{"formula": "MgCo6Si6", "sg": "P6/mmm", "case": "(21-30) surface, no spin", "xc": "r²SCAN", "surface energy per unit area [J m⁻²]": 2.18}
{"formula": "C49 hafnium disilicide", "xc": "r²SCAN+D4", "incompressibility [GPa]": 139}
{"formula": "Cu5ZnPt2O8", "sg": "Cmmm", "xc": "r²SCAN+U", "heat of formation [eV/atom]": -0.87}
{"formula": "ZnSb2", "sg": "P2_1/c", "xc": "r²SCANh", "calculated bandgap energy [eV]": 0.97}
{"formula": "TiCo4Be3", "sg": "Im-3m", "xc": "r²SCAN", "rigidity modulus [GPa]": 117, "E [GPa]": 295}
{"formula": "TlBi", "sg": "I4_1/amd", "xc": "r²SCAN+rVV10", "cell volume per atom [A^3/atom]": 30.6}
{"formula": "CuGe2P3", "sg": "Imm2", "xc": "r²SCAN+rVV10", "cell volume per atom [A^3/atom]": 18.9}
{"formula": "yttrium scandate (YScO3)", "sg": "Ibca", "xc": "r²SCAN", "rigidity modulus [GPa]": 74, "E [GPa]": 192}